Computed values

| Compound | Space group | System | Functional | Result |
|---|---|---|---|---|
| hexagonal BaZnGa intermetallic | No. 187 | - | r2SCAN meta-GGA | resistivity–mean free path product in the basal plane 11.20 10⁻¹⁶ Ω m²; ρλ product along [001] 73.59 10⁻¹⁶ Ω m² |
| PtAl | P4/nmm | - | optB86b-vdW | resistivity–mean free path product in the basal plane 9.354 10⁻¹⁶ Ω m²; ρλ product along [001] 10.90 10⁻¹⁶ Ω m² |
| face-centered cubic Pt | - | uniaxially strained by +3% along [001] | WC | resistivity–mean free path product in the basal plane 3.514 10⁻¹⁶ Ω m²; ρλ product along [001] 3.640 10⁻¹⁶ Ω m²; strain energy 5.820 meV per atom; uniaxial tensile stress (negative in compression) 4.080 GPa |
| SrPdAuAg | I-4m2 | on the lattice of CaPdAuAg | GGA-PBEsol | resistivity–mean free path product in the basal plane 17.43 10⁻¹⁶ Ω m²; ρλ product along [001] 16.45 10⁻¹⁶ Ω m² |
| tetragonal AgIr2Cu intermetallic | No. 123 | keeping the RuIr2Cu lattice | r2SCAN meta-GGA | resistivity–mean free path product in the basal plane 4.384 10⁻¹⁶ Ω m²; ρλ product along [001] 6.178 10⁻¹⁶ Ω m² |
| D022 TaPt3 | - | - | r2SCAN meta-GGA | resistivity–mean free path product in the basal plane 16.61 10⁻¹⁶ Ω m²; ρλ product along [001] 12.33 10⁻¹⁶ Ω m² |
| Mo | Im-3m | -0.8% biaxial strain in the (111) plane | revTPSS | resistivity–mean free path product in the basal plane 5.973 10⁻¹⁶ Ω m²; ρλ product along [001] 5.998 10⁻¹⁶ Ω m²; strain energy 3.166 meV per atom; mean in-plane stress σ_∥ (positive = tensile) -3.856 GPa |
| tetragonal SrCu2GeP | No. 107 | - | GGA-PBEsol | resistivity–mean free path product in the basal plane 16.98 10⁻¹⁶ Ω m²; ρλ product along [001] 21.28 10⁻¹⁶ Ω m²; ν (Hill average) 0.231; longitudinal sound velocity v_l (polycrystalline) 5.201 km/s; shear sound speed (polycrystalline) 3.078 km/s; Debye temperature from elastic constants 395.3 K |
| tetragonal RhIn2 intermetallic | No. 123 | - | r2SCAN meta-GGA | resistivity–mean free path product in the basal plane 9.181 10⁻¹⁶ Ω m²; ρλ product along [001] 20.67 10⁻¹⁶ Ω m² |
| Sc2AgAl | P4/mmm | on the lattice of Sc2CuAl | r2SCAN meta-GGA | resistivity–mean free path product in the basal plane 17.04 10⁻¹⁶ Ω m²; ρλ product along [001] 11.60 10⁻¹⁶ Ω m² |
| osbornite (TiN) | - | under biaxial strain of +1.5% in the (001) plane, other dimensions fixed | GGA-PBEsol | resistivity–mean free path product in the basal plane 6.130 10⁻¹⁶ Ω m²; ρλ product along [001] 5.981 10⁻¹⁶ Ω m²; strain energy 9.717 meV per atom; mean in-plane stress σ_∥ (positive = tensile) 10.62 GPa |
| hexagonal AuIn intermetallic | No. 194 | - | r2SCAN meta-GGA | resistivity–mean free path product in the basal plane 9.390 10⁻¹⁶ Ω m²; ρλ product along [001] 9.445 10⁻¹⁶ Ω m² |
| tetragonal AuPd2Sn intermetallic | No. 123 | keeping the AuAg2Sn lattice | r2SCAN meta-GGA | resistivity–mean free path product in the basal plane 14.88 10⁻¹⁶ Ω m²; ρλ product along [001] 9.028 10⁻¹⁶ Ω m² |
| rhombohedral SrPd2Zn intermetallic | No. 166 | - | r2SCAN meta-GGA | resistivity–mean free path product in the basal plane 13.94 10⁻¹⁶ Ω m²; ρλ product along [001] 28.34 10⁻¹⁶ Ω m² |
| BaRuAs2 | R-3m | - | GGA-PBEsol | resistivity–mean free path product in the basal plane 15.54 10⁻¹⁶ Ω m²; ρλ product along [001] 62.40 10⁻¹⁶ Ω m²; ν (Hill average) 0.311; longitudinal sound velocity v_l (polycrystalline) 4.236 km/s; shear sound speed (polycrystalline) 2.218 km/s; Debye temperature from elastic constants 264.0 K |
| tetragonal OsB (osmium boride) | No. 109 | - | r2SCAN+D3(BJ)-ATM | resistivity–mean free path product in the basal plane 9.661 10⁻¹⁶ Ω m²; ρλ product along [001] 8.327 10⁻¹⁶ Ω m² |
| hexagonal La2Cu2GeAl | No. 187 | - | GGA-PBEsol | resistivity–mean free path product in the basal plane 14.21 10⁻¹⁶ Ω m²; ρλ product along [001] 26.46 10⁻¹⁶ Ω m²; ν (Hill average) 0.339; longitudinal sound velocity v_l (polycrystalline) 4.152 km/s; shear sound speed (polycrystalline) 2.050 km/s; Debye temperature from elastic constants 244.7 K |
| LaPtTe | P-6m2 | - | SG4 | resistivity–mean free path product in the basal plane 26.90 10⁻¹⁶ Ω m²; ρλ product along [001] 9.320 10⁻¹⁶ Ω m² |
| tetragonal Cu3Sb (copper antimonide) | No. 139 | keeping the Ni3Sb lattice | GGA-PBEsol | resistivity–mean free path product in the basal plane 7.292 10⁻¹⁶ Ω m²; ρλ product along [001] 7.385 10⁻¹⁶ Ω m² |
| tetragonal MgSc2Cu intermetallic | No. 123 | - | r2SCAN meta-GGA | resistivity–mean free path product in the basal plane 15.33 10⁻¹⁶ Ω m²; ρλ product along [001] 13.97 10⁻¹⁶ Ω m² |
| tetragonal TiGa2Al intermetallic | No. 119 | keeping the ZrGa2Al lattice | r2SCAN meta-GGA | resistivity–mean free path product in the basal plane 14.74 10⁻¹⁶ Ω m²; ρλ product along [001] 17.01 10⁻¹⁶ Ω m² |
| hexagonal TiZnGa intermetallic | No. 187 | - | optPBE-vdW | resistivity–mean free path product in the basal plane 44.92 10⁻¹⁶ Ω m²; ρλ product along [001] 9.285 10⁻¹⁶ Ω m² |
| HfVW | P3m1 | on the lattice of TiVW | r2SCAN meta-GGA | resistivity–mean free path product in the basal plane 7.835 10⁻¹⁶ Ω m²; ρλ product along [001] 5.931 10⁻¹⁶ Ω m² |
| tetragonal Hf2PdIn intermetallic | No. 123 | - | r2SCAN meta-GGA | resistivity–mean free path product in the basal plane 11.78 10⁻¹⁶ Ω m²; ρλ product along [001] 13.49 10⁻¹⁶ Ω m² |